DFT results

KHCO₃ (potassium hydrogen carbonate) (space group P1) by DFT (r2SCAN) => electronic dielectric constant 2.17, lowest zone-centre optical mode frequency 108 1/cm, highest optical phonon frequency for q → 0 including the nonanalytic term 3423 1/cm, average frequency ω_avg of the polar lattice vibrations 142 1/cm